First-principles data

formula & system & method & remark & result \\
\hline
amorphous SiO$_{2}$ surface with an OH density of 4.1 nm⁻² & reaction Mo(CO)6 → Mo(CO)5* + CO at a full inhibitor layer of pivalic acid (bound by tBuCOOH + OH* → C5H9O2* + H2O; 2.8 per nm²), in-plane cell area 1.45 nm², pressure of the gas 10 Pa & transition-state theory on ωB97M-V//r2SCAN+rVV10 & not checked against measurements; one patch of a glass that a learned potential made; the slab has a lower form; with estimated vibrations & decadic logarithm of the rate coefficient in s⁻¹ for reaction out of the adsorbed state at 250 °C -5.4 \\
amorphous Si3N4 with 4.3 NH2 and 4.3 NH per nm² & reaction Mo(PhEt)2 → Mo(PhEt)* + PhEt (Mo(PhEt)2 = bis(ethylbenzene)molybdenum) at a full inhibitor layer of acetylacetone (enol) (bound by Hacac + NH2* → C5H7O2* + NH3; 3.4 per nm²), 1.16 nm² cell, gas at 10 Pa & transition-state theory on rev-vdW-DF2//r2SCAN+rVV10 & not checked against measurements; from a constrained structure, not a true saddle; its edge-sharing tetrahedra may be unusually reactive; its electronic state is in doubt; one patch of a glass that a learned potential made; the slab has a lower form; with estimated vibrations & decadic logarithm of the rate coefficient in s⁻¹ for reaction out of the adsorbed state at 250 °C -66.7 \\
amorphous Al$_{2}$O$_{3}$ surface with an OH density of 7.2 nm⁻² & reaction [C2H3O2]* + MoOF4 → F* + [C2H3O2]MoOF3* at a full inhibitor layer of acetic acid (bound by AcOH + OH* → C2H3O2* + H2O; 5.4 per nm²), less one molecule per cell,, in-plane cell area 1.11 nm², pressure of the gas 10 Pa & transition-state theory on HSE06-D3(BJ)//r2SCAN+rVV10 & not checked against measurements; an unconfirmed saddle; one patch of a glass that a learned potential made; the reference layer relaxed to a lower form; the slab has a lower form; with estimated vibrations & decadic logarithm of the rate coefficient in s⁻¹ for reaction out of the adsorbed state at 400 °C 6.5 \\
amorphous HfO$_{2}$ surface with an OH density of 6.7 nm⁻² & reaction O-H* + Hf(MeCp)2Me2 → O-Hf(MeCp)Me2* + MeCpH (Hf(MeCp)2Me2 = dimethylbis(methylcyclopentadienyl)hafnium) at a full inhibitor layer of acetic acid (bound by AcOH + OH* → C2H3O2* + H2O; 6.7 per nm²), less one molecule per cell,, in-plane cell area 1.19 nm², pressure of the gas 10 Pa & transition-state theory on HSE06-D3(BJ)//r2SCAN+rVV10 & not checked against measurements; a higher saddle may lie on the way; a surface atom is drawn up, over an unknown barrier; from a constrained structure, not a true saddle; one patch of a glass that a learned potential made; the true top may be higher; with estimated vibrations & decadic logarithm of the rate coefficient in s⁻¹ for reaction out of the adsorbed state at 250 °C -11.7 \\
clean TiN(100) & reaction ethanedithiol → C2H5S2* + H* (by S-H scission, with the H going to the surface's N; ethanedithiol = 1,2-ethanedithiol), in-plane cell area 1.16 nm², pressure of the gas 10 Pa & transition-state theory on optB88-vdW//r2SCAN+rVV10 & r2SCAN+rVV10 missed its lab check on sticking probabilities; its electronic state is in doubt & decadic logarithm of the rate coefficient in s⁻¹ for reaction out of the adsorbed state at 250 °C 11.1 \\
bare Ru(0001) & reaction Ru(C6H6)(chd) → Ru(chd)* + C6H6* (Ru(C6H6)(chd) = (benzene)(1,3-cyclohexadiene)ruthenium) at a full inhibitor layer of acetic acid (bound by AcOH → C2H3O2* + ½ H2; 7.6 per nm²), less one molecule per cell,, 1.57 nm² cell, gas at 10 Pa & transition-state theory on rev-vdW-DF2//r2SCAN+rVV10 & not checked against measurements; a structure isn't fully relaxed; a surface atom is drawn up, over an unknown barrier; from a constrained structure, not a true saddle; its electronic state is in doubt; with estimated vibrations & decadic logarithm of the rate coefficient in s⁻¹ for reaction out of the adsorbed state at 250 °C -55.5 \\
clean tungsten (110) surface & reaction HfCp2Me2 → Hf(C5H5)2Me* + Me* (HfCp2Me2 = bis(cyclopentadienyl)dimethylhafnium) at a full inhibitor layer of aniline (bound by aniline → C6H6N* + ½ H2; 2.0 per nm²), in-plane cell area 1.48 nm², pressure of the gas 10 Pa & transition-state theory on rev-vdW-DF2//r2SCAN+rVV10 & not checked against measurements; from a constrained structure, not a true saddle; with estimated vibrations & decadic logarithm of the rate coefficient in s⁻¹ for reaction out of the adsorbed state at 250 °C -3.7 \\
clean copper (111) surface & reaction [C6H5N]H* + Hf(NO3)4 → [C6H5N]Hf(NO3)3* + HNO3 at a full inhibitor layer of aniline (bound by aniline → C6H6N* + ½ H2; 5.4 per nm²), in-plane cell area 1.48 nm², pressure of the gas 10 Pa & transition-state theory on optB88-vdW//r2SCAN+rVV10 & not checked against measurements; a lower path may exist; from a constrained structure, not a true saddle; with estimated vibrations & decadic logarithm of the rate coefficient in s⁻¹ for reaction out of the adsorbed state at 250 °C -65.2 \\
amorphous Ta$_{2}$O$_{5}$ surface with an OH density of 4.7 nm⁻² & reaction [C4H9S]* + HfCl4 → Cl* + [C4H9S]HfCl3 at a full inhibitor layer of butanethiol (bound by BuSH + OH* → C4H9S* + H2O; 3.1 per nm²), in-plane cell area 1.27 nm², pressure of the gas 10 Pa & transition-state theory on HSE06-D3(BJ)//r2SCAN+rVV10 & not checked against measurements; a lower path may exist; from a constrained structure, not a true saddle; one patch of a glass that a learned potential made; the products lie above the transition state; the slab has a lower form; the top may be a constrained point on the way into the layer; with estimated vibrations & decadic logarithm of the rate coefficient in s⁻¹ for reaction out of the adsorbed state at 250 °C 1.2 \\